Calculated properties

Calculations on CaLaCrTiO6 [Pc, monoclinic] with r2SCAN+U yield an average linear thermal expansion coefficient at 300 K from r2SCAN+U in the full quasi-harmonic approximation of 8.2 ×10⁻⁶ K⁻¹ and a fraction of the positive contribution to thermal expansion canceled by modes with negative Grüneisen parameters at 300 K (r2SCAN+U) of 0.00 %.

Calculations on monoclinic gadolinium molybdate with r2SCAN+U+rVV10 yield an average linear thermal expansion coefficient at 300 K from r2SCAN+U in the full quasi-harmonic approximation of 7.0 ×10⁻⁶ K⁻¹ and a fraction of the positive contribution to thermal expansion canceled by modes with negative Grüneisen parameters at 300 K (r2SCAN+U) of 5 %.

With r2SCAN+U+rVV10, we obtain for spinel MnFe2O4 [Fd-3m] an average linear thermal expansion coefficient at 300 K from r2SCAN+U in the full quasi-harmonic approximation of 6.1 ×10⁻⁶ K⁻¹ and a fraction of the positive contribution to thermal expansion canceled by modes with negative Grüneisen parameters at 300 K (r2SCAN+U) of 8 %. In experiments on MnFe2O4 (Fd-3m), the linear thermal expansion coefficient is 12.5 10⁻⁶/K (298 to 1073 K).